First-principles data

reaction Si(SiH$_3$)$_2$(OH)-SiH$_3$ + H2O (Si-Si cleavage, aqueous, Si cluster model), associative reaction in pure water with 4 more waters included explicitly | r2SCAN-D4/SMD//B3LYP-D4 (remark: this method missed its lab check; the change with temperature is unreliable) | log10 of the Eyring rate per bond in s⁻¹ (80 °C, in pure water) -2.6 | log10 of the Eyring rate per bond in s⁻¹ (160 °C, in pure water) -1.5
H$_2$F$_3$⁻-induced rupture of the Si–Si bond in the model silicon cluster SiH$_3$-SiH$_3$ in water, extra explicit waters: 3, etchant: 1 M, mechanism: associative | DLPNO-CCSD(T)/CBS//B3LYP-D4 plus ωB97M-V/SMD solvation (remark: this method missed its lab check; the change with temperature is unreliable) | log10 of the Eyring rate per bond in s⁻¹ (80 °C, 1 mol/L of etchant) -3.8
cleavage of the Si–Cl bond in SiH(SiH$_3$)$_2$–Cl (a cluster model of halogen-etched silicon) by HF in aqueous solution, extra explicit waters: 3, etchant: 1 M, mechanism: associative | DLPNO-CCSD(T)/CBS//B3LYP-D4 plus ωB97M-V/SMD solvation (remark: this method missed its lab check; the change with temperature is unreliable) | log10 of the Eyring rate per bond in s⁻¹ (80 °C, 1 mol/L of etchant) 5.0
neutral aqueous hydrolysis of Si(GeH$_3$)F$_2$–GeH$_3$ (a cluster mimicking SiGe) at the Si–Ge bond, associative reaction in pure water with 3 more waters included explicitly | LC-ωPBE-D3(BJ)/SMD//B3LYP-D4 (remark: this method missed its lab check; the change with temperature is unreliable; ωB97M-V's barriers for Ge and SiGe are far above those from measured etch rates) | log10 of the Eyring rate per bond in s⁻¹ (80 °C, in pure water) 0.1 | log10 of the Eyring rate per bond in s⁻¹ (160 °C, in pure water) 0.9
HF-induced Si–Si bond scission in the silicon model cluster SiHF$_2$–SiH$_3$ in the aqueous phase, extra explicit waters: 3, etchant: 1 M, mechanism: associative | DLPNO-CCSD(T)/CBS//B3LYP-D4 plus ωB97M-V/SMD solvation (remark: this method missed its lab check; the change with temperature is unreliable) | log10 of the Eyring rate per bond in s⁻¹ (80 °C, 1 mol/L of etchant) -1.0
aqueous-phase oxidation of InCl$_2$(H$_2$O)-NH$_2$ (a model cluster for InN) with H$_2$O$_2$ at the In-N bond, 3 additional explicit water molecules, 1 M etchant, stepwise oxidation | r2SCAN-D4/SMD//B3LYP-D4 (remark: this method missed its lab check; the change with temperature is unreliable; the metal has fewer neighbors than in many solids, so may react far more easily than its film; the metal may hold too few waters; ωB97M-V's barriers on metals are below measured ones) | log10 of the Eyring rate per bond in s⁻¹ (80 °C, 1 mol/L of etchant) -2.1
the aqueous cleavage of the Al-O bond of Al(OH)2(H2O)-OAl(OH)2(H2O) (a cluster model of Al2O3) by acetic acid, 3 further explicit waters, etchant at 1 mol/L, a path on which the metal first binds the new group | PBE0-D3(BJ)/SMD//B3LYP-D4 (remark: this method missed its lab check; the change with temperature is unreliable; the metal has fewer neighbors than in many solids, so may react far more easily than its film; the metal may hold too few waters; ωB97M-V's barriers on metals are below measured ones; forms with a further bridge, which can be much lower, were left out) | log10 of the Eyring rate per bond in s⁻¹ (80 °C, 1 mol/L of etchant) 5.5
aqueous cleavage of the Si-O bond of Si(OH)2-O in the ring Si(OH)2O(SiH2O)4 (a cluster model of SiO2) by H3PO4, extra explicit waters: 3, etchant: 1 M, mechanism: associative | ωB97M-V/C-PCM//B3LYP-D4 (remark: this method missed its lab check; the change with temperature is unreliable) | log10 of the Eyring rate per bond in s⁻¹ (80 °C, 1 mol/L of etchant) 1.8 | log10 of the Eyring rate per bond in s⁻¹ (160 °C, 1 mol/L of etchant) 1.8
the aqueous cleavage of the Si-Ge bond of Si(OSiH3)2(GeH3)-GeH3 (a cluster model of SiGe under its native oxide) by HF, 3 further explicit waters, etchant at 1 mol/L, associative path | ωB97M-V/C-PCM//B3LYP-D4 (remark: this method missed its lab check; the change with temperature is unreliable; ωB97M-V's barriers for Ge and SiGe are far above those from measured etch rates) | log10 of the Eyring rate per bond in s⁻¹ (80 °C, 1 mol/L of etchant) -1.4
aqueous cleavage of the Ti-N bond of Ti(OH)3-NHTi(OH)3 (a cluster model of the oxidised surface of a nitride of Ti) by water (helped by NH3), hydrolysis reaction, 3 additional explicit waters, etchant concentration 1 mol/L | PBE0-D3(BJ)/SMD//B3LYP-D4 (remark: this method missed its lab check; the change with temperature is unreliable; the metal has fewer neighbors than in many solids, so may react far more easily than its film; the metal may hold too few waters; ωB97M-V's barriers on metals are below measured ones; forms with a further bridge, which can be much lower, were left out) | log10 of the Eyring rate per bond in s⁻¹ (80 °C, 1 mol/L of etchant) 8.7
aqueous cleavage of the Si-O bond of Si(OH)3-OB(OH)3⁻ (a cluster model of borosilicate glass) by F⁻, extra explicit waters: 3, etchant: 1 M, mechanism: associative | r2SCAN-D4/SMD//B3LYP-D4 (remark: this method missed its lab check; the change with temperature is unreliable; continuum solvation is poor at so high a charge) | log10 of the Eyring rate per bond in s⁻¹ (80 °C, 1 mol/L of etchant) 0.7
the aqueous cleavage of the Si-N bond of Si(NH2)3-NHSiF3 (a cluster model of silicon nitride) by HF, 3 further explicit waters, etchant at 1 mol/L, associative path | ωB97M-V/C-PCM//B3LYP-D4 (remark: this method missed its lab check; the change with temperature is unreliable; probably overstates the barrier, as another protonated group would leave first; ωB97M-V's Si-N barriers are far below those from measured etch rates) | log10 of the Eyring rate per bond in s⁻¹ (80 °C, 1 mol/L of etchant) 0.1
wet-etch step in which aqueous HF$_2$⁻ breaks the Ge-H bond of SiGe (modeled as the cluster Ge(GeH$_3$)$_2$(SiH$_3$)-H), 1 M etchant, +3 explicit H2O, direct reaction, no adduct formed | r2SCAN-D4/SMD//B3LYP-D4 (remark: this method missed its lab check; the change with temperature is unreliable; ωB97M-V's barriers for Ge and SiGe are far above those from measured etch rates) | log10 of the Eyring rate per bond in s⁻¹ (80 °C, 1 mol/L of etchant) -6.7
cleavage of the Si–O bond in the Zr silicate model cluster Si(OH)$_3$-OZr(OH)$_3$ by aqueous HF$_2$⁻, extra explicit waters: 3, etchant: 1 M, mechanism: associative | LC-ωPBE-D3(BJ)/SMD//B3LYP-D4 (remark: this method missed its lab check; the change with temperature is unreliable; the metal has fewer neighbors than in many solids, so may react far more easily than its film; the metal may hold too few waters; forms with a further bridge, which can be much lower, were left out) | log10 of the Eyring rate per bond in s⁻¹ (80 °C, 1 mol/L of etchant) 5.3
Si-Si cleavage reaction between F⁻(aq) and the Si(SiH$_3$)(OH)$_2$-SiH$_3$ cluster model of silicon, extra explicit waters: 3, etchant: 1 M, mechanism: associative | LC-ωPBE-D3(BJ)/SMD//B3LYP-D4 (remark: this method missed its lab check; the change with temperature is unreliable) | log10 of the Eyring rate per bond in s⁻¹ (80 °C, 1 mol/L of etchant) 1.3
the aqueous cleavage of the Zr-O bond of ZrF3-OZr(OH)3 (a cluster model of ZrO2) by F⁻, 3 further explicit waters, etchant at 1 mol/L, a path on which the metal first binds the new group | ωB97M-V/C-PCM//B3LYP-D4 (remark: this method missed its lab check; the change with temperature is unreliable; the metal has fewer neighbors than in many solids, so may react far more easily than its film; the metal may hold too few waters; ωB97M-V's barriers on metals are below measured ones; forms with a further bridge, which can be much lower, were left out) | log10 of the Eyring rate per bond in s⁻¹ (80 °C, 1 mol/L of etchant) 0.7